Computed values

compound  space group  case  theory  remark  result
Rh  Fm-3m  +2.4% uniaxial strain along [111], other dimensions held  r2SCAN  -  density of states within about 0.2 eV of the Fermi level 1.324 states/eV per atom; mean Fermi velocity 6.036 10⁵ m/s; energy relative to the unstrained cell 13.05 meV/atom; uniaxial stress, positive in tension 12.00 GPa
KHg2PSe4  I222  -  MGGAC  doubtful  hole mass (harmonic mean over directions) 0.398 m_e